First-principles data

compound  space group  case  theory  electron work function [eV]
Zr3V2Si3C  P63/mcm  (10-10) surface  DFT (r2SCAN)  4.91
La2Ni2S  R-3m  (10-17) surface  DFT (r2SCAN)  2.89
RbHf6Si6Sb4Te2  I4/mmm  (001) surface  r²SCAN+rVV10  2.19
RhPdBi2(02-21) surface  P-3m1, #164  -  r²SCAN+rVV10  4.34